Within r²SCAN, YTc2Si2 (I4/mmm) is found to have an E_form of -0.66 eV/atom.

Within r2SCAN+rVV10, germanium diphosphide (P-421m) is found to have an E_form of -0.01 eV/atom.

Within r²SCAN, SrAg2As2 (I4/mmm) is found to have an E_form of -0.53 eV/atom.

Within r²SCAN, Mg9Sc2O9N2 (I4/mmm) is found to have an E_form of -2.79 eV/atom.

Within r²SCAN, TlIn3I4 (Pm) is found to have an E_form of -0.59 eV/atom.

Within r²SCAN, RbGeF3 (R3m) is found to have an E_form of -2.59 eV/atom.

Within r²SCAN, Ir2BeB2 (I4/mmm) is found to have an E_form of -0.16 eV/atom.

Within r2SCAN+D4, vanadyl hydroxide (Amm2) is found to have an E_form of -1.86 eV/atom.

AgTiO(BO3) (P63) was studied in r²SCAN, where its E_form equals -2.24 eV/atom.

SrPd2Ga (P63/mmc) was studied in r²SCAN, where its E_form equals -0.74 eV/atom.

Within r²SCAN, LiBeSb (F-43m) is found to have an E_form of -0.34 eV/atom.

CaPdGa3 (Cmcm) was studied in r²SCAN, where its E_form equals -0.65 eV/atom.